Simulation summary

RPBE run on O at the Σ5 (310)[001] symmetric tilt grain boundary in bcc W, one solute atom per 0.79 nm² (remark: only its sign in r2SCAN was checked against measurements) finished: Rice-Wang strengthening energy per solute atom (positive = strengthening, negative = embrittling), solute left at its as-cleaved site = -2.88 eV
r2SCAN run on Zr segregant at the Σ11 (332)[1-10] STGB in fcc Cu, 1.20 nm² per solute atom (remark: only its sign was checked against measurements) finished: change in Griffith work of interfacial separation per solute atom (Rice-Wang, negative if embrittling), solute at the energetically preferred site on either fracture surface = 0.33 eV, change in the Griffith work of interfacial separation due to the solute (most stable site on either fracture surface) = 0.04 J/m²